SiCl4 adsorbed on Si-terminated PtSi(011) (axes b < a < c) precovered with 17.7 Pt per nm², 1.58 nm² cell / rev-vdW-DF2 / nearest surface Pt distance from adsorbate Cl 2.81 Å / maximum Cl-Si bond length within the adsorbate 2.06 Å
reaction Ni(PF3)* → Ni* + PF3* on Ni-terminated δ-Ni2Si(100) (axes b < a < c) precovered with 1.9 PF3 per nm², 1.05 nm² cell / optB88-vdW//rev-vdW-DF2 (remark: this method puts whole depositions too far uphill) / reaction energy at infinite separation of the adsorbed species 0.02 eV
InN, Re<sub>In</sub> defect / r2SCAN / shortest Re–N bond length, q = +4 1.84 Å / rhenium displacement from the lattice site in the +4 charge state 0.01 Å
lithium and hafnium co-doped GaN, hexagonal BN-like polymorph with planarity enforced, 2.08% and 4.17% of cation sites respectively, stress-free, one quasi-random Ga45Hf2LiN48 cell / r2SCAN+rVV10 (remark: not checked against measurements) / lattice constant a 3.320 Å / unit-cell edge c 4.698 Å
perovskite KNbO3, (111) film at -2% biaxial strain, space group R3m, pseudocubic axes a ≤ b ≤ c / r2SCAN+rVV10 (remark: not checked against measurements; the cell is polar, so this may be a frozen ferroelectric's response) / ionic contribution to the polarization based on formal charges 23.7 μC/cm2
HfO2 in Pca21, Mg on Hf's site next to N on O's site, charge +3, at a 3-fold site of O, C1 symmetry, local vibrational mode: the 3rd highest of 3 / r2SCAN (remark: its lab check passed, but had no case like this) / harmonic ¹⁴N → ¹⁵N isotope shift for the defect N atom -4.9 cm-1
GaP (F-43m) with Ge replacing 3.12% of the Ga atoms (7.7×10²⁰ cm⁻³), periodic array of neutral dopants, at the undoped r2SCAN lattice, no spin-orbit coupling / TASK on r2SCAN geometries (remark: not checked against measurements; its carriers are neither clearly free nor bound) / VBM shift upon doping, with host-core alignment -0.025 eV / fraction of spectral weight preserved at the valence band edge 100 % / fraction of the valence band edge state on germanium 0.5 % / minority-minus-majority spin splitting of the valence band maximum (VBM) 0.010 eV
amorphous oxide of In and Ga in the atomic ratio 2:1, H atom (neighbours Ga at 1.64 Å (which has 4 O), In at 2.26 Å (5 O); nearest O at 2.53 and 2.75 Å) at an O vacancy holding one H (charge +1; as H on metal; the missing O was bonded to 2 In and 2 Ga; nearest metals Ga at 1.8 Å, In at 2.2 Å, Ga at 2.3 Å, In at 2.4 Å and Ga at 3.4 Å) / LAK on r2SCAN geometries (remark: such values missed their lab check, which had only other elements; a learned potential made the glass; the structure isn't a minimum in HSE06) / C_Q(²H) 0.067 MHz / electric field gradient asymmetry parameter 0.10
Ti(CH<sub>3</sub>)<sub>2</sub>* dissociation into Ti(CH<sub>3</sub>)* and CH<sub>3</sub>* on the Si/Ti-terminated Ti<sub>5</sub>Si<sub>3</sub>(0001) surface / harmonic transition-state theory on r2SCAN+rVV10//rev-vdW-DF2 (remark: the same calculation in rev-vdW-DF2 missed its lab check on barriers; run without spin, with rev-vdW-DF2's change with spin added; the program warned about an electronic state) / log10 of the rate constant of the forward reaction in s⁻¹ at 200 °C 5.1 / log10 of the rate constant of the forward reaction in s⁻¹ at 300 °C 6.4 / log10 of the rate constant of the forward reaction in s⁻¹ at 400 °C 7.3 / common logarithm of the rate constant of the back reaction in s⁻¹ per site, at 300 °C and unit coverages 2.2
gas-phase ligand exchange via proton transfer ZrF<sub>4</sub> + HN(CH<sub>3</sub>)<sub>2</sub> → Zr(N(CH<sub>3</sub>)<sub>2</sub>)F<sub>3</sub> + HF / CCSD(T)//ωB97X-D3(BJ) (remark: the same calculation in ωB97M-V missed its lab check on transition metals' reaction enthalpies) / 298 K reaction enthalpy 92.7 kJ mol⁻¹
Zr(C<sub>2</sub>H<sub>4</sub>)I<sub>3</sub>* splitting into ZrI<sub>3</sub>* and C<sub>2</sub>H<sub>4</sub>* on the (110) facet of D0₂₃-ZrAl<sub>3</sub>, Al-terminated / optB88-vdW//rev-vdW-DF2 (remark: this method puts whole depositions too far uphill) / reaction energy at infinite separation of the adsorbed species 0.32 eV
the gas-phase oxygen transfer RhCl(PF3)2 + N2O → RhOCl(PF3)2 + N2 / PW6B95-D3(BJ)//ωB97X-D3(BJ) (remark: the same calculation in ωB97M-V missed its lab check on activation energies; spin-contaminated; a lower saddle may exist; a far lower saddle may exist) / 298 K activation enthalpy for the singlet channel measured from the separated-reactant asymptote 143.5 kJ mol⁻¹
aqueous-phase deprotonation step [Mg(SO<sub>4</sub>)(H<sub>2</sub>O)<sub>5</sub>] → [Mg(SO<sub>4</sub>)(OH)(H<sub>2</sub>O)<sub>4</sub>]⁻ + H⁺, ligand, in any protonation state: sulfate / ωB97M-V/SMD//B3LYP-D4 with 12 explicit outer waters (remark: this method missed its lab check; the method's mean absolute error on like measurements is 1.6 log units) / acid dissociation exponent at 25 °C 9.9 / standard reaction free energy ΔG° at 25 °C 56.4 kJ mol⁻¹
α-quartz SiO2(10-10) with 7.6 vicinal silanols per nm², after adsorbing 0.8 HF per nm², reaction HF(g) → HF(surface, split or whole), 1.31 nm² cell / RPA@PBEsol//r2SCAN+rVV10 (remark: not checked against measurements) / average reaction energy from zero to this coverage -0.71 eV
CdTe, Au<sub>i</sub> defect / r2SCAN+rVV10 / Bader charge of the Au atom in charge state +1 -0.25 e
SiH<sub>3</sub>CH<sub>3</sub>* → CH<sub>3</sub>* + SiH<sub>3</sub>* on CH<sub>2</sub>CHCH<sub>2</sub>-precovered (1.7 nm⁻²) Ni/Si-terminated NiSi(111), 1.16 nm² cell / optB88-vdW//rev-vdW-DF2 (remark: not checked against measurements) / reaction energy at infinite separation of the adsorbed species -1.17 eV
clean cubic TaN(100) in a distorted geometry, C atom (bonded to 3 H and Si; one of 3 alike) of intact adsorbed SiMe3(OMe), coverage 0.65 per nm² / r2SCAN on r2SCAN+rVV10 geometries (remark: the thin slab distorts; the surface is metastable, as it has a lower form; at best metastable, as a reacted form is lower; a charge-transfer final state, so the main line may lie higher) / QTAIM charge of C in the presence of the core hole, including the hole's charge -1.50 e / adsorbate Bader electron gain in the core-hole state (overstates charge transfer) 0.71
amorphous In-Ga-Zn-O (In:Ga:Zn = 2:3:1), O atom (neighbours Ga at 1.82 Å (which has 4 O), Ga at 1.85 Å (5 O), In at 2.22 Å (6 O)), defect-free, quenched sample 3 / r2SCAN (remark: not checked against measurements; a learned potential made the glass) / O 1s binding energy shift in the initial-state approximation, relative to the O mean in the pristine film -0.40 eV
a Si vacancy with added 3 H near the interface of pseudomorphic Si0.75Ge0.25 on Si(001), 3.4 Å into the Si from interface 1 / r2SCAN (remark: one site in one model; a nearby site is lower; a lower state of another sort isn't counted; not checked against measurements) / binding energy (positive if bound) relative to 3 separate atoms of interstitial H 6.8 Å into the Si (Fermi level at the VBM of Si0.75Ge0.25) 6.14 eV
oxygen vacancy near the Si<sub>4</sub>O<sub>5</sub>N<sub>2</sub>/Si(001) interface, 4.8 Å into the amorphous Si4O5N2 from interface 2, at a site bonded to 2 Si / HSE06 (remark: one site in one model; one charge is only metastable; the carrier is trapped on other atoms nearby; its rebonding leaves an atom further out short of a bond; this method missed its lab check) / (+1/0) charge transition level above the Si VBM -0.72 eV / depth of the (+1/0) transition level below the Si conduction band edge 1.85 eV / trap energy E<sub>T</sub> − E<sub>V</sub> for the +1/0 transition, with respect to the a-Si<sub>4</sub>O<sub>5</sub>N<sub>2</sub> valence band 1.64 eV / E<sub>c</sub> − E(+1/0), amorphous Si<sub>4</sub>O<sub>5</sub>N<sub>2</sub> 4.36 eV
gas-phase ion-pair formation e⁻ + TaF4(NHMe) → TaF3(NHMe)⁺ + F⁻ + e⁻ / CCSD(T)//ωB97X-D3(BJ) (remark: not checked against measurements) / thermodynamic energy threshold E<sub>thr</sub> at 0 K 9.46 eV
polar orthorhombic (Pca21) ZrO2 with Ba on 3.12% of the cation sites and Mo on 3.12% of the cation sites, stress-free, one quasi-random Zr30BaMoO64 cell, uniform polarization reversal with oxygen crossing the cation planes, through Pbcm / LDA (remark: the same calculation in r2SCAN+rVV10 missed its lab check; real films switch at far lower fields) / intrinsic E<sub>c</sub> from the steepest slope of the path (forward) 13.9 MV/cm / theoretical intrinsic coercivity from the steepest slope of the polarization-reversal path, backward 16.1 MV/cm
Ru(0001) (clean surface), Al atom (bonded to 3 Ru of the surface) of the adsorbed product of the step AlMe2* → AlMe* + Me* (earlier: AlMe3 monomer dissociates at its bond to Me), coverage 0.99 per nm² / PBEsol ΔSCF on r2SCAN+rVV10 geometries (remark: not checked against measurements; one Me had left the Al atom beforehand, which the equation doesn't show; the product may have lower forms) / core-level Al 2p3/2 binding-energy shift (relative to Al bonded to 3 C in gaseous AlMe3, after adding the adsorbate-free surface's work function) -2.00 eV
Ti<sub>2</sub>AlN in P6<sub>3</sub>/mmc, bound B–vacancy pair, with the vacancy on the Al site,, B next to 6 Al and 6 Ti / r2SCAN (remark: rough, from a coarse k-mesh) / trace of the relaxation volume tensor -7.4 Å³
AlN, C<sub>N</sub>–V<sub>Al</sub>, net spin 0 μB at charge +2 and 1 μB at charge +1 / r2SCAN (remark: it has rearranged away from the named sites; the same atoms are lower as another defect; one charge is never the lowest (negative U); an unsure charge correction; this method missed its lab check) / (2+/+) CTL above the VBM 2.14 eV / (2+/+) CTL below the CBM 2.76 eV
NH<sub>3</sub>-assisted hydrolysis of the Si–N bond in the SiCN cluster model Si(CH<sub>3</sub>)(OH)<sub>2</sub>-NHSiH<sub>3</sub> in aqueous solution, 3 further explicit waters, etchant at 1 mol/L, associative path / ωB97M-V/C-PCM//B3LYP-D4 (remark: this method missed its lab check; in ωB97M-V/SMD it lies below a neighboring minimum, so is no barrier from that side) / ΔG(separated reactants → Si-N cleavage TS3) at 25 °C 45.4 kJ mol⁻¹
the reactant complex of the gas-phase ligand exchange Ni(Me-amd)2 + AlH3 → NiH(Me-amd) + AlH2(Me-amd), singlet; Me-amd: N,N'-dimethylacetamidinate / ωB97X-D3(BJ) (remark: spin-contaminated) / r_Al–N (bond formed during the reaction) 2.00 Å / Mayer bond order of the Al–N bond formed in the reaction 0.51
anatase TiO<sub>2</sub> (I41/amd) doped with Ce on 1.56% of the Ti sites (4.6×10²⁰ cm⁻³), periodic array of neutral dopants, at the undoped r2SCAN lattice, no spin-orbit coupling / LAK on r2SCAN geometries (remark: not checked against measurements) / conduction band velocity normalized to the undoped band's at the level one electron per dopant would reach (corrected for the dopant array's band folding) 0.93 / unfolded CB spectral weight at E<sub>F</sub> assuming 1 e⁻ per dopant 86 % / relative Ce weight in conduction-band states at the one-electron-per-dopant filling level 7.4 % / projected weight of the undoped conduction band on the atom to be replaced, at the level one electron per dopant would reach 1.5 %
neutral complex [Sr(C<sub>5</sub>H<sub>7</sub>O<sub>2</sub>)(OH)(H<sub>2</sub>O)<sub>5</sub>] in water, distorted dodecahedral, singlet, ligand bound by 2 carbonyl O; ligand, in any protonation state: acetylacetonate / ωB97M-V/SMD//B3LYP-D4 with no outer waters / HOMO energy -8.415 eV / lowest unoccupied MO energy (orbital may be spatially diffuse) 0.437 eV / continuum-model energy of solvation -176.7 kJ mol⁻¹ / magnitude of the dipole moment 12.33 D
diffusion of the pair of substitutional Ru and a vacancy on Al sites along the Σ5 (310)[001] symmetric tilt grain boundary in CsCl-type RhAl / r2SCAN (remark: not checked against measurements; a path might leave an antisite behind; not relaxed in its magnetic state; a lower path may exist) / lowest-direction migration energy relative to bulk -2.38 eV / migration barrier in the easiest direction minus the bulk's, plus the segregation energy -3.75 eV
hexagonal La2O3 in P-3m1, interstitial H next to interstitial O, charge +1, at a 6-fold site of O, C1 symmetry, local vibrational mode: the 2nd highest of 4, a bend or wag of H across its bond to O / HSE06 at r2SCAN's lattice / harmonic frequency 1109 cm-1
cubic BN, C<sub>N</sub>–O<sub>N</sub>, charge +1, spin 1/2, about C1 symmetry, nucleus: N with 4 B at 1.56 to 1.59 Å, 2.51 Å from the atom with the most spin / DD-PBE0 on HSE06 geometries / isotropic ¹⁴N hfcc 5.37 MHz / ¹⁴N anisotropic hyperfine constant b (A∥ = a + 2b) 3.15 MHz / ¹⁴N quadrupole coupling constant e²qQ/h 0.33 MHz / N↑ − N↓ in the atom's Voronoi cell 0.050 electrons